Task: estimate the B3LYP-D4/C-PCM result for aqueous-phase Si(SiH$_3$)(NH$_2$)(OH)-H (before any attack on the bond shown by the dash).
Answer: Si–H(leaving group) distance 1.481 Å

Q: What does ωB97X-D3(BJ) give for gaseous SiHI2⁻ (singlet, anion of: diiodosilyl radical)?
A: The Si–H distance is 1.520 Å, the distance from the silicon centre to a ligand iodine atom is 2.586 Å, the H–Si–I angle is 92 degrees and the I-Si-I bond angle is 99 degrees.

Task: estimate the ωB97X-D3(BJ) result for the oxidative addition Ir(acac)(cod)(g) + SiH$_4$(g) → IrH(SiH$_3$)(acac)(cod)(g) (acac: acetylacetonate, cod: 1,5-cyclooctadiene).
Answer: separation in the product of the silicon and hydrogen atoms whose bond was cleaved 2.65 Å, Mayer bond order of the broken Si-H bond in the product 0.07, product Ir-Si bond length (bond formed by the reaction) 2.35 Å, Ir-Si Mayer BO (bond formed, product) 0.93, product Ir-H bond length (bond formed by the reaction) 1.57 Å and Ir-H Mayer BO (bond formed, product) 0.85

Task: estimate the B3LYP-D4/C-PCM result for the intermediate in the aqueous cleavage of the Si-H bond of Si(OH)2F-H by HF (3 further explicit waters, etchant at 1 mol/L, associative path; at this point: adduct).
Answer: Si–H(leaving group) distance 1.476 Å

Q: What does ωB97X-D3(BJ) give for Co(CO)$_3$ + SiH$_4$ → CoH(SiH$_3$)(CO)$_3$ (gas phase, oxidative addition) (remark: the bond is only partly broken in the product)?
A: The separation in the product of the silicon and hydrogen atoms whose bond was cleaved is 1.69 Å, the Mayer bond order of the broken Si-H bond in the product is 0.53, the product Co-Si bond length (bond formed by the reaction) is 2.37 Å, the Co-Si Mayer BO (bond formed, product) is 0.58, the product Co-H bond length (bond formed by the reaction) is 1.57 Å and the Co-H Mayer BO (bond formed, product) is 0.43.

Task: estimate the ωB97X-D3(BJ) result for gaseous SiHCl2Br (name: bromodichlorosilane).
Answer: Si–H distance 1.466 Å, distance from the silicon centre to a ligand chlorine atom 2.028 Å, Si–Br distance 2.187 Å, Br–Si–Cl angle 109 degrees, Br–Si–H angle 110 degrees and Cl-Si-Cl bond angle 109 degrees

Task: estimate the ωB97X-D3(BJ) result for gaseous SiH3(OSiMe3)⁺ (doublet, cation of: (trimethylsiloxy)silane).
Answer: distance from the silicon centre to a ligand hydrogen atom 1.479 Å, distance from the silicon centre to a ligand oxygen atom 1.680 Å, H-Si-H angle (at the central atom) 112 degrees, smallest H-Si-O angle (at the central atom) 106 degrees and largest H-Si-O angle (at the central atom) 107 degrees

Task: estimate the ωB97X-D3(BJ) result for gaseous SiH2(NSi2H6) (name: (disilylamido)dihydridosilicon).
Answer: distance from the silicon centre to a ligand hydrogen atom 1.493 Å, distance from the silicon centre to a ligand nitrogen atom 1.735 Å, H-Si-H angle (at the central atom) 110 degrees, smallest H-Si-N angle (at the central atom) 107 degrees and largest H-Si-N angle (at the central atom) 110 degrees

Q: What does ωB97X-D3(BJ) give for the saddle point for the gas-phase GeH$_4$ + SiH$_2$Cl$_2$ → GeH$_3$Cl + SiH$_3$Cl ligand-exchange reaction (singlet path)?
A: The r(Si–H) for the bond being formed is 1.56 Å and the Si–H Mayer bond order (forming bond) is 0.56.

Task: estimate the B3LYP-D4/C-PCM result for the first transition state in the aqueous cleavage of the Si-H bond of Si(OSiH3)3-H (a cluster model of silicon's native oxide) by NH3 (3 further explicit waters, etchant at 1 mol/L, associative path; at this point: Si-N forms and Si-O forms).
Answer: Si–H(leaving group) distance 1.471 Å and absolute value of the imaginary frequency 117 cm^-1

Q: What does B3LYP-D4/C-PCM give for the second transition state in the aqueous cleavage of the Si-H bond of SiH(SiH3)2-H (a cluster model of silicon) by HF2⁻ (2 further explicit waters, etchant at 1 mol/L, associative path; at this point: Si-H breaks and H transfer)?
A: The Si–H(leaving group) distance is 1.873 Å and the absolute value of the imaginary frequency is 372 cm^-1.

Q: What does ωB97X-D3(BJ) give for gaseous SiH2(thf)⁺ (doublet, cation of: dihydrido(tetrahydrofuran)silicon)?
A: The distance from the silicon centre to a ligand hydrogen atom is 1.481 Å, the Si–O distance is 1.763 Å, the H-Si-H bond angle is 116 degrees and the H–Si–O angle is 102 degrees.

Q: What does ωB97X-D3(BJ) give for gaseous SiH3(OAc) (name: (acetato)silane)?
A: The distance from the silicon centre to a ligand hydrogen atom is 1.478 Å, the shortest center-to-ligand Si-O distance is 1.696 Å, the longest Si–O distance from the central atom to a ligand is 2.773 Å, the θ$_{min}$(H–Si–H) is 110 degrees, the largest H–Si–H bond angle is 112 degrees and the smallest angle subtended at silicon by its hydrogen and oxygen neighbours is 82 degrees.

Task: estimate the B3LYP-D4/C-PCM result for the intermediate in the aqueous cleavage of the Si-H bond of Si(GeH3)(SiH3)2-H (a cluster model of SiGe) by HF (3 further explicit waters, etchant at 1 mol/L, associative path; at this point: adduct).
Answer: Si–H(leaving group) distance 1.488 Å, d(Si–F) of the new bond 1.852 Å and angle subtended at the central atom by the added group and the leaving group 88 degrees

Q: What does ωB97X-D3(BJ) give for gaseous SiH(NsBu2)⁻ (doublet, anion of: (di-sec-butylamido)hydridosilicon) (remark: more diffuse functions might bind the anion more)?
A: The distance from the silicon centre to a ligand hydrogen atom is 1.544 Å, the Si–N distance is 1.812 Å and the H–Si–N angle is 96 degrees.

Q: What does B3LYP-D4/C-PCM give for the intermediate in the aqueous oxidation of the Si-H bond of SiH2(GeH3)-H (a cluster model of SiGe) by H2O2 (3 further explicit waters, etchant at 1 mol/L, multistep oxidation; at this point: adduct)?
A: The Si–H(leaving group) distance is 1.546 Å, the d(Si–O) of the new bond is 2.032 Å and the angle subtended at the central atom by the added group and the leaving group is 176 degrees.